First-principles data

At the DFT (r2SCAN) level, hexagonal N3 Sc1 Ta2 (P6₃/mmc, no. 194) shows a crystal density of 11.59 g/cc, a formation energy with respect to competing phases of 11 meV atom⁻¹, an E_coh of 7.40 eV atom⁻¹ and a DOS at the Fermi level of 0.02 per eV per atom.
According to DFT (r2SCAN), monoclinic As1 Cs2 Ga2 O9 Ta1 (P2₁/m, no. 11) has a crystal density of 5.43 g/cc, a formation energy with respect to competing phases of 13 meV atom⁻¹ and an E_coh of 5.11 eV atom⁻¹.
According to DFT (r2SCAN), cubic La3 Mg1 (Pm-3m, no. 221) has a crystal density of 5.41 g/cc, a formation energy with respect to competing phases of 28 meV atom⁻¹, an E_coh of 3.41 eV atom⁻¹ and a DOS at the Fermi level of 1.22 per eV per atom.
At the r²SCAN+rVV10 level, rhombohedral Mo1 Pt3 Sb12 (R-3, no. 148) shows a crystal density of 8.51 g/cc, a formation energy with respect to competing phases of 53 meV atom⁻¹, an E_coh of 3.87 eV atom⁻¹ and a DOS at the Fermi level of 0.08 per eV per atom.